Calculated properties

When the recoil ejection of Hf from the surface of hydroxylated monoclinic HfO2(001), with 7.6 bridging OH per nm² (kick along the outward normal to the Hf atom, which has 6 Hf-O bonds to the surface and lies 1.70 Å below the highest atom, 1.06 nm² cell at 0 K, one trajectory after a recoil of 12.63 eV, the departing fragment being the kicked atoms with any ligands that hung on them, less any that have broken away) is calculated with r2SCAN molecular dynamics (remark: may be off, as the trajectory didn't conserve energy well), the Δz$_{frag}$ at t = 14.8 fs is 0.53 Å, the Δz$_{frag}$ at t = 31.3 fs is 1.03 Å, the Δz$_{frag}$ at t = 50.8 fs is 1.53 Å, the Δz$_{frag}$ at t = 73.3 fs is 2.02 Å, the Δz$_{frag}$ at t = 103.3 fs is 2.51 Å and the Δz$_{frag}$ at t = 145.3 fs is 3.00 Å.